DFT results

formula & space group & functional & remark & calculated energy gap [eV] \\
\hline
TlTaP$_2$O$_8$ & C2/m, monoclinic & HSE06 & - & 4.60 \\
PtCa$_2$P$_2$ & C2/m, monoclinic & HSE06 & - & 0.00 \\
EuCs$_3$F$_6$ & R-3m, rhombohedral & HSE06 & - & 5.20 \\
Ta$_3$Y$_7$O$_{18}$ & P-1, triclinic & r²SCAN & - & 3.45 \\
Sn$_2$IF$_3$ & Cmcm, orthorhombic & HSE06 & - & 3.25 \\
ZnCaAs & C2/m, monoclinic & HSE06 & - & 0.26 \\
NdSe2 & P21/c & HSE06 & 4f levels left out & 0.43 \\
SrIrAl2 & R3m & r²SCAN & - & 0.00 \\
Rb2Ni2ZrSe4 & P-1 & HSE06 & - & 0.50 \\
Rh$_2$Zr$_6$Hf & C2/m, monoclinic & r²SCAN & - & 0.00 \\
C$_7$H$_8$ClN$_3$O$_4$ & Cc, monoclinic & HSE06 & - & 3.10 \\
C$_{11}$H$_7$NO$_2$ & P-1, triclinic & HSE06 & - & 2.72 \\
Al$_2$CaGe$_2$O$_8$ & P-3, trigonal & HSE06 & - & 5.67 \\
Sc$_2$MnLi$_3$S$_6$ & C2/m, monoclinic & r²SCAN & - & 0.00 \\
YWO4Br & P-1 & r²SCAN & - & 2.99 \\
Y2HfS5 & Cmcm & HSE06 & - & 2.72 \\
Al$_4$GaPd$_3$Sr$_2$ & P-4m2, tetragonal & r²SCAN & - & 0.00 \\
RbFr$_2$H$_3$ & I4/mmm, tetragonal & HSE06 & - & 3.02 \\
BiInPd$_2$Zr$_2$ & I-42d, tetragonal & HSE06 & - & 0.58 \\
CuTl$_2$RbO$_2$ & Pnnm, orthorhombic & HSE06 & - & 1.15 \\
AmVSi2O7 & C2 & HSE06 & - & 2.87 \\
CeBeGeH & P4/nmm & r²SCAN & - & 0.00 \\
Au$_2$ScYSi$_2$ & P3m1, trigonal & HSE06 & - & 0.00 \\
InAu$_2$Sb & Pm, monoclinic & r²SCAN & - & 0.00 \\